Computed values

| crystal | space group | functional | formation energy from the elements [eV/atom] |
|---|---|---|---|
| cubic DyP | Fm-3m | r2SCAN+rVV10 | -1.9 |
| SrIrSnH2 | P63/mmc | r2SCAN meta-GGA | -0.6 |
| orthorhombic ScPdP | Pnma | r2SCAN meta-GGA | -1.3 |
| orthorhombic Ti3GeO8 | C222 | r2SCAN meta-GGA | -2.9 |
| orthorhombic YAu3 | Pmmn | r2SCAN meta-GGA | -0.8 |
| orthorhombic ScCoGa3 | Pnma | r2SCAN meta-GGA | -0.4 |
| tetragonal Ti2NbBi | P4/mmm | r2SCAN+rVV10 | -0.2 |
| rhombohedral Pd4ZnAl3 | R-3m | r2SCAN meta-GGA | -0.8 |
| orthorhombic FeSeO4 | Cmcm | r2SCAN+U | -1.1 |
| Ag3Pb2Cl7 | Cmc21 | r2SCAN+rVV10 | -1.0 |
| orthorhombic VWO4 | Pbcn | r2SCAN+U | -2.3 |
| CSe2 | Cmce | optB86b-vdW | 0.7 |
| scheelite TmVO4 | - | r2SCAN meta-GGA | -3.3 |
| LiLa2Sn6 | Cmmm | r2SCAN meta-GGA | -0.6 |
| orthorhombic Na3AlAs2 | Ibam | r2SCAN+rVV10 | -0.6 |
| BaBiZnF7 | P21/c | r2SCAN+rVV10 | -3.1 |
| hexagonal NbVGeC | P6_3mc | r2SCAN meta-GGA | -0.5 |
| orthorhombic ZnGa2GeN4 | Pmn2_1 | HSE06+D3 | -0.5 |
| orthorhombic BaLu2Te4 | Pnma | r2SCAN meta-GGA | -1.8 |
| orthorhombic Na2ZnS2 | Ibam | r2SCAN meta-GGA | -1.2 |
| tetragonal MnIrO4 | I4_1md | r2SCAN+rVV10 | -1.5 |
| NaZn4As3 | R-3m | r2SCAN+rVV10 | -0.3 |
| La3Ga3Al | C2/m | r2SCAN+rVV10 | -0.7 |
| orthorhombic Ba2SnBi2 | Immm | r2SCAN+rVV10 | -0.9 |